DFT results

Q: What does DFT (r2SCAN) give for TiZrSi (#139)?
A: The magnetization M is 0.0 Bohr magnetons per atom.

Q: What does HSE06+D3 give for W₂HgTe₄ (#166)?
A: The magnetization M is 0.0 Bohr magnetons per atom.

Task: estimate the DFT (r2SCAN) result for SrBS₂ (#12).
Answer: magnetization M 0.0 Bohr magnetons per atom

Q: What does DFT (r2SCAN) give for Pd₂Ca₅ (#15)?
A: The magnetization M is 0.0 Bohr magnetons per atom.

Q: What does DFT (r2SCAN) give for GaLi₈ (#139)?
A: The E_form is -0.1 eV atom⁻¹.

Task: estimate the hybrid DFT (HSE06) result for DyTlO₂ (#166).
Answer: theoretical density 9.78 g/cc and energy above the convex hull of competing phases 120 meV per atom

Q: What does hybrid DFT (HSE06) give for Cd₃SrB₈O₁₆ (#173)?
A: The computed smallest direct band-gap energy E_g,dir is 5.58 eV.

Task: estimate the DFT (r2SCAN) result for the (210) surface of BeSb2O6 (P42/mnm).
Answer: specific surface energy 1.3 J m⁻²

Q: What does DFT (r2SCAN) give for Sr29La2O32 (Cmmm)?
A: The G-modulus is 56 GPa and the Young's modulus is 140 GPa.

Q: What does RPBE give for the (001) surface of Pr5Sn2Te2 (I4/mmm) (slab: large)?
A: The DFT-RPBE CO adsorption energy is -0.43 eV.

Q: What does DFT (r2SCAN) give for Be₈CaN₆ (#148)?
A: The theoretical density is 2.56 g/cc, the energy above the convex hull of competing phases is 212 meV per atom and the cohesive energy of the solid is 5.11 eV atom⁻¹.

Task: estimate the DFT (r2SCAN) result for Be₄Ca₃P₄F₂ (#139).
Answer: magnetization M 0.0 Bohr magnetons per atom

Q: What does HSE06+D3 give for B3AsP2 (Imm2)?
A: The computed smallest direct band-gap energy E_g,dir is 2.52 eV, the computed energy gap including spin-orbit interaction is 1.77 eV, the theoretical density is 3.95 g/cc and the energy above the convex hull of competing phases is 6 meV per atom.

Q: What does DFT (r2SCAN) give for Mn4AlB5 (Cmcm)?
A: The G-modulus is 151 GPa and the Young's modulus is 345 GPa.

Task: estimate the r²SCAN+rVV10 result for a neutral N vacancy in CaInN (Cmcm) (N-rich).
Answer: formation energy E_f 2.1 eV

Task: estimate the DFT (r2SCAN) result for IrY₂O₆ (#136).
Answer: E_form -2.4 eV atom⁻¹